Calculations on Ti substituting for Zr in ScHfZr2N (P2/m) (1 in 12) with GGA-PBEsol yield an energy of substitution of 0.23 eV.